First-principles data

* tetragonal HfO₂:In,Ta (P42/nmc, 3.12% In and 3.12% Ta relative to all cations), stress-free, one quasi-random Hf30InTaO64 cell: HSE06 (remark: the same calculation in r2SCAN+rVV10 missed its lab check; the tetragonal cell is distorted, and is tetragonal only on average; the cell is held, and may deform if free; linear only in small fields; functionals disagree widely) mean strain-clamped static permittivity, electronic plus ionic 30.6, smallest principal component of the clamped static dielectric tensor 18.8, intermediate principal value of the clamped static dielectric tensor 29.3, maximum principal value of the clamped static dielectric tensor (constant strain) 43.8
* hcp Hf (224̄1)[11̄00] symmetric tilt grain boundary: r²SCAN (remark: not checked against measurements; the work of separation may be too high; may not be converged; may depend on the cell's size) work of separation into two free surfaces 3.42 J m⁻²